First-principles data

When ordered Mg0.5Cd0.5Te [P4/mmm] (under uniaxial strain of -1.5% in the [001] direction) is calculated with DFT (LDA), the cell volume per atom is 26 Å³/atom. We ran DFT-PBEsol on InScAl2N4 [P-42m] (remark: doubtful) and found that its hole effective mass (harmonic mean over directions) is 1.660 mₑ.